Within r2SCAN with HSE06 band edges, a Zr atom occupying a Sc lattice site (Zr_Sc) in zircon-type ScPO4 (in the growth that favours it most) is found to have an energy of formation for net charge +1 with the electron chemical potential at the VBM of -3.96 eV and an energy of formation for net charge 0 with the electron chemical potential at the VBM of 1.60 eV. A Ge monovacancy (V_Ge) in Al6Ge5 in R-3c (site 18e at 0.35 0 0.25, in the growth that favours it most) was studied in r2SCAN with HSE06 band edges, where its energy of formation for net charge +2 with the electron chemical potential at the VBM equals 2.26 eV, its energy of formation for net charge 0 with the electron chemical potential at the VBM equals 2.10 eV, its energy of formation for net charge -1 with the electron chemical potential at the VBM equals 2.47 eV, its energy of formation for net charge -2 with the electron chemical potential at the VBM equals 2.96 eV, its energy of formation for net charge -3 with the electron chemical potential at the VBM equals 3.61 eV and its energy of formation for net charge -4 with the electron chemical potential at the VBM equals 4.38 eV. Au vacancy in Y3Au3Bi4 in I-43d (in the growth that favours it most) was studied in r2SCAN+rVV10 with HSE06 band edges, where its energy of formation for net charge 0 with the electron chemical potential at the VBM equals 0.93 eV and its energy of formation for net charge -1 with the electron chemical potential at the VBM equals 0.94 eV. Se on the Bi site (Se_Bi) in Bi2O2Se in C2/c (in the growth that favours it most) was studied in r2SCAN+rVV10 with HSE06 band edges, where its energy of formation for net charge +1 with the electron chemical potential at the VBM equals 0.46 eV and its energy of formation for net charge -1 with the electron chemical potential at the VBM equals 2.51 eV. Within r2SCAN with HSE06 band edges, V on Al's site in Ag2Al2SeS3 in C2 (in the growth that favours it most) is found to have an energy of formation for net charge +2 with the electron chemical potential at the VBM of -0.36 eV, an energy of formation for net charge +1 with the electron chemical potential at the VBM of -0.18 eV, an energy of formation for net charge 0 with the electron chemical potential at the VBM of 0.71 eV and an energy of formation for net charge -1 with the electron chemical potential at the VBM of 3.28 eV. Within r2SCAN with HSE06 band edges, a Zr atom occupying an Y lattice site (Zr_Y) in YZn3N3 in P6_3/mmc (in equilibrium with the phases into which the crystal would decompose) is found to have an energy of formation for net charge +1 with the electron chemical potential at the VBM of -0.59 eV and an energy of formation for net charge 0 with the electron chemical potential at the VBM of 1.25 eV. Within r2SCAN with HSE06 band edges, a Ca monovacancy (V_Ca) in Ca2BiO2(AsO4) in Cmc2_1 (in the growth that favours it most) is found to have an energy of formation for net charge +2 with the electron chemical potential at the VBM of 2.31 eV, an energy of formation for net charge +1 with the electron chemical potential at the VBM of 2.87 eV, an energy of formation for net charge -1 with the electron chemical potential at the VBM of 4.21 eV and an energy of formation for net charge -2 with the electron chemical potential at the VBM of 5.64 eV. Within r2SCAN with HSE06 band edges, a Mg atom occupying a Sc lattice site (Mg_Sc) in Y3ScO6 in Cmc2_1 (in the growth that favours it most) is found to have an energy of formation for net charge +1 with the electron chemical potential at the VBM of 0.73 eV, an energy of formation for net charge 0 with the electron chemical potential at the VBM of 1.22 eV and an energy of formation for net charge -1 with the electron chemical potential at the VBM of 2.21 eV.